Cs adatom on free-standing single-layer hexagonal BN with a four-atom vacancy (one N plus its three nearest neighbours) whose 6 rim atoms are singly H-terminated, adatom binding site, substrate supercell of 74 atoms
functional: r²SCAN+rVV10
E_HOMO − E_vac (atom side): -2.32 eV
E_LUMO vs. vacuum level on the side with the atom: -1.53 eV

single Sr atom on unsupported 1H-phase WS2 monolayer with a pore left by removing one W and its full shell of six S, adatom binding site, substrate supercell of 74 atoms
functional: r²SCAN+rVV10
E_HOMO − E_vac (atom side): -5.17 eV
E_LUMO vs. vacuum level on the side with the atom: -4.80 eV